Calculated properties

[ωB97M-V//r²SCAN+rVV10] fluorinated monoclinic ZrO2(-111), with 18.0 F per nm², reaction Zr* + F* + SiCl4(g) → ZrCl* + SiFCl3(g) at a top Zr atom (originally bonded to 6 F; already out on the surface, 6.4 Å from its lattice site), in a rebuilt form of the surface, 1.33 nm² cell (remark: not checked against measurements; the surface has many rebuilt forms, and lower ones may exist; the surface is metastable, as it has a lower form): reaction energy for uptake of the ligand = -0.29 eV
[rev-vdW-DF2//r²SCAN+rVV10] GaF3(01-12) at its sixfold site, reaction Ga(acac)2* + F* + Sn(acac)2(g) → Ga(acac)3* + SnF(acac)(g) at a top Ga atom (originally bonded to 6 F), 2.01 nm² cell (remark: not checked against measurements; a state may be metastable): reaction energy for uptake of the ligand = 0.77 eV